Calculated properties

formula; space group; functional; result
rhombohedral BaTiO3; R3m, No. 160; DFT (r2SCAN); "electron density of states mass 4.0 m_e; effective density of conduction states at 300 K 2e+20 per cm³; distance to the next conduction band 0.00 eV; hole mass 2.1 m_e; hole density of states mass 5.3 m_e; effective density of valence states at 300 K 3e+20 per cm³"
francium rhodium oxide Fr4RhO4; C2/m, No. 12; r2SCAN+rVV10; "electron density of states mass 5.1 m_e; effective density of conduction states at 300 K 2.9e+20 per cm³; distance to the next conduction band of its spin 0.00 eV; hole mass 20 m_e; hole density of states mass 11 m_e; effective density of valence states at 300 K 9.8e+20 per cm³"
calcium aluminum tantalum oxide Ca2AlTaO6; C2/m, No. 12; DFT (r2SCAN); "electron density of states mass 1.4 m_e; effective density of conduction states at 300 K 4.1e+19 per cm³; distance to the next conduction band 0.14 eV; hole mass 1.8 m_e; hole density of states mass 3.6 m_e; effective density of valence states at 300 K 1.7e+20 per cm³"
strontium europium iodide SrEu2I6; P-31m, No. 162; r2SCAN+rVV10; "electron density of states mass 0.97 m_e; effective density of conduction states at 300 K 2.4e+19 per cm³; distance to the next conduction band of its spin 0.28 eV; distance to the conduction bottom of the other spin 0.41 eV; hole density of states mass 27 m_e; effective density of valence states at 300 K 3.5e+21 per cm³"
strontium titanium hydride SrTiH5; Pnma, No. 62; DFT (r2SCAN); "electron density of states mass 10 m_e; effective density of conduction states at 300 K 8.3e+20 per cm³; distance to the next conduction band of its spin 0.00 eV; hole mass 2.5 m_e; hole density of states mass 5.4 m_e; effective density of valence states at 300 K 3.1e+20 per cm³"
cesium promethium hafnium telluride Cs2Pm2HfTe6; C2/m, No. 12; r2SCAN+rVV10; "electron density of states mass 0.91 m_e; effective density of conduction states at 300 K 2.2e+19 per cm³; distance to the next conduction band 0.15 eV; hole mass 0.50 m_e; hole density of states mass 1.1 m_e; effective density of valence states at 300 K 2.8e+19 per cm³"
thallium manganese neptunium bromide TlMnNpBr6; P-31c, No. 163; r2SCAN+U+rVV10; "electron density of states mass 28 m_e; effective density of conduction states at 300 K 3.7e+21 per cm³; distance to the next conduction band of its spin 0.00 eV; hole mass 31 m_e; hole density of states mass 18 m_e; effective density of valence states at 300 K 1.9e+21 per cm³"
gadolinium bismuth selenide GdBiSe3; R3m, No. 160; r2SCAN+rVV10; "electron density of states mass 0.46 m_e; effective density of conduction states at 300 K 7.8e+18 per cm³; distance to the next conduction band of its spin 0.65 eV; hole mass 0.91 m_e; hole density of states mass 1.6 m_e; effective density of valence states at 300 K 4.9e+19 per cm³"
Gd3FeGaS7; P63; DFT (r2SCAN); "electron density of states mass 6.4 m_e; effective density of conduction states at 300 K 4.1e+20 per cm³; distance to the next conduction band of its spin 0.19 eV; distance to the conduction bottom of the other spin 0.01 eV; hole mass 4.2 m_e; hole density of states mass 4.0 m_e"
Ho2(C2O4)(HPO3)2·4H2O; P-1, No. 2; DFT (r2SCAN); "electron density of states mass 11 m_e; effective density of conduction states at 300 K 9e+20 per cm³; distance to the next conduction band 2.46 eV; hole mass 12 m_e; hole density of states mass 12 m_e; effective density of valence states at 300 K 1.1e+21 per cm³"
CoMn2O4; P1; r2SCAN+U; "electron density of states mass 11 m_e; effective density of conduction states at 300 K 8.9e+20 per cm³; distance to the next conduction band of its spin 0.79 eV; hole mass 9.1 m_e; hole density of states mass 6.5 m_e; effective density of valence states at 300 K 4.1e+20 per cm³"
CsVP2O7; P2_1/c, No. 14; r2SCAN+U; "electron density of states mass 5.7 m_e; effective density of conduction states at 300 K 3.4e+20 per cm³; distance to the next conduction band of its spin 0.00 eV; distance to the conduction bottom of the other spin 1.28 eV; hole mass 24 m_e; hole density of states mass 12 m_e"
sodium strontium cadmium arsenide Na2SrCdAs2; Pmc2_1, No. 26; r2SCAN+rVV10; "electron density of states mass 0.088 m_e; effective density of conduction states at 300 K 6.5e+17 per cm³; distance to the next conduction band 0.86 eV; hole mass 0.56 m_e; hole density of states mass 1.5 m_e; effective density of valence states at 300 K 4.6e+19 per cm³"
Hg3MoSe2F6; P-1, No. 2; r2SCAN+U; "electron density of states mass 0.59 m_e; effective density of conduction states at 300 K 1.1e+19 per cm³; distance to the next conduction band of its spin 0.46 eV; distance to the conduction bottom of the other spin 0.02 eV; hole mass 4.4 m_e; hole density of states mass 2.5 m_e"
cesium lithium neptunium sulfide Cs2LiNp3S8; P1, No. 1; r2SCAN+rVV10; "electron density of states mass 4.5 m_e; effective density of conduction states at 300 K 2.4e+20 per cm³; distance to the next conduction band of its spin 0.16 eV; distance to the conduction bottom of the other spin 1.07 eV; hole mass 4.7 m_e; hole density of states mass 3.7 m_e"
Zn2VIO7; Pc, No. 7; DFT (r2SCAN); "electron density of states mass 2.5 m_e; effective density of conduction states at 300 K 9.8e+19 per cm³; distance to the next conduction band 0.11 eV; hole mass 3.5 m_e; hole density of states mass 5.6 m_e; effective density of valence states at 300 K 3.3e+20 per cm³"
C14H10BrF3O4; P-1; r2SCAN+rVV10; "electron density of states mass 11 m_e; effective density of conduction states at 300 K 8.9e+20 per cm³; distance to the next conduction band 0.13 eV; hole mass 16 m_e; hole density of states mass 8.8 m_e; effective density of valence states at 300 K 6.6e+20 per cm³"
C13H8ClCuN5O; P2_1/m, No. 11; r2SCAN+rVV10; "electron density of states mass 24 m_e; effective density of conduction states at 300 K 2.9e+21 per cm³; distance to the next conduction band of its spin 0.46 eV; hole density of states mass 17 m_e; effective density of valence states at 300 K 1.8e+21 per cm³; distance to the next valence band of its spin 0.22 eV"
SrCrSn(PO4)3; R-3, No. 148; r2SCAN+U; "electron density of states mass 4.3 m_e; effective density of conduction states at 300 K 2.3e+20 per cm³; distance to the next conduction band of its spin 0.13 eV; hole density of states mass 29 m_e; effective density of valence states at 300 K 3.9e+21 per cm³; distance to the next valence band of its spin 0.00 eV"
MgGaMoO4; Imma; r2SCAN+U; "electron density of states mass 0.46 m_e; effective density of conduction states at 300 K 7.8e+18 per cm³; distance to the next conduction band of its spin 0.94 eV; hole mass 5.2 m_e; hole density of states mass 7.7 m_e; effective density of valence states at 300 K 5.3e+20 per cm³"
TlMnPuS3; P21/m; r2SCAN+rVV10; "electron density of states mass 12 m_e; effective density of conduction states at 300 K 9.8e+20 per cm³; distance to the next conduction band of its spin 0.00 eV; hole mass 1.8 m_e; hole density of states mass 3.9 m_e; effective density of valence states at 300 K 1.9e+20 per cm³"
potassium uranium bromide K2UBr5; Pnma, No. 62; r2SCAN+U; "electron density of states mass 4.4 m_e; effective density of conduction states at 300 K 2.3e+20 per cm³; distance to the next conduction band of its spin 0.00 eV; distance to the conduction bottom of the other spin 0.71 eV; hole mass 35 m_e; hole density of states mass 16 m_e"
rubidium strontium beryllium hydride Rb2SrBe2H8; R-3m, No. 166; r2SCAN+rVV10; "electron density of states mass 1.9 m_e; effective density of conduction states at 300 K 6.5e+19 per cm³; distance to the next conduction band 0.00 eV; hole mass 3.1 m_e; hole density of states mass 3.2 m_e; effective density of valence states at 300 K 1.4e+20 per cm³"
La3GdHf4O14; R-3m; DFT (r2SCAN); "electron density of states mass 6.3 m_e; effective density of conduction states at 300 K 3.9e+20 per cm³; distance to the next conduction band of its spin 0.00 eV; distance to the conduction bottom of the other spin 0.40 eV; hole mass 1.6 m_e; hole density of states mass 3.0 m_e"
Cs5I3Br2; C2/m, No. 12; r2SCAN+rVV10; "electron density of states mass 0.37 m_e; effective density of conduction states at 300 K 5.6e+18 per cm³; distance to the next conduction band 0.76 eV; hole mass 4.2 m_e; hole density of states mass 5.7 m_e; effective density of valence states at 300 K 3.4e+20 per cm³"
CaYCuSe3; P21/m; DFT (r2SCAN); "electron density of states mass 1.2 m_e; effective density of conduction states at 300 K 3.2e+19 per cm³; distance to the next conduction band 0.50 eV; hole mass 1.1 m_e; hole density of states mass 3.6 m_e; effective density of valence states at 300 K 1.7e+20 per cm³"
InAlF6; R-3; DFT (r2SCAN); "electron density of states mass 0.61 m_e; effective density of conduction states at 300 K 1.2e+19 per cm³; hole mass 9.3 m_e; hole density of states mass 20 m_e; effective density of valence states at 300 K 2.2e+21 per cm³; distance to the next valence band 0.00 eV"
cesium thallium mercury selenide CsTlHg2Se4; I222, No. 23; r2SCAN+rVV10; "electron density of states mass 0.35 m_e; effective density of conduction states at 300 K 5.2e+18 per cm³; distance to the next conduction band 1.61 eV; hole mass 2.0 m_e; hole density of states mass 3.8 m_e; effective density of valence states at 300 K 1.8e+20 per cm³"
C6H9F6NdO9; P-1, No. 2; r2SCAN+rVV10; "electron density of states mass 3.3 m_e; effective density of conduction states at 300 K 1.5e+20 per cm³; distance to the next conduction band 0.23 eV; hole mass 23 m_e; hole density of states mass 13 m_e; effective density of valence states at 300 K 1.2e+21 per cm³"
ErO(OH); P21/m; DFT (r2SCAN); "electron density of states mass 0.45 m_e; effective density of conduction states at 300 K 7.7e+18 per cm³; distance to the next conduction band 0.56 eV; hole mass 1.5 m_e; hole density of states mass 2.4 m_e; effective density of valence states at 300 K 9.4e+19 per cm³"
rubidium strontium osmium oxide RbSr2OsO5; Immm, No. 71; DFT (r2SCAN); "electron density of states mass 7.6 m_e; effective density of conduction states at 300 K 5.3e+20 per cm³; distance to the next conduction band of its spin 0.00 eV; hole mass 12 m_e; hole density of states mass 8.2 m_e; effective density of valence states at 300 K 5.9e+20 per cm³"
calcium yttrium aluminum oxide CaYAl3O7; P2_1, No. 4; DFT (r2SCAN); "electron density of states mass 0.50 m_e; effective density of conduction states at 300 K 9e+18 per cm³; distance to the next conduction band 0.94 eV; hole mass 9.2 m_e; hole density of states mass 11 m_e; effective density of valence states at 300 K 9.6e+20 per cm³"